First-principles data

| Compound | Symmetry | System | Method | Result |
|---|---|---|---|---|
| SrLu2O4 | Fd-3m | evaluated at temperature T = 300 K | r²SCAN | lattice thermal conductivity κL 12 W/(m K); κL (isotopically pure) 12 W/(m K); polycrystalline lattice thermal conductivity (100 nm grain size) 5.8 W/(m K); lattice thermal diffusivity 5.7 mm²/s; heat capacity at constant volume (Cv) 2.18 MJ/(m³ K); anharmonic phonon line width in % of frequency (heat-capacity-weighted average) 1.8 |
| 8H-ZnS | - | S 2p3/2 core level | HSE06 | BE relative to the VBM 160.34 eV |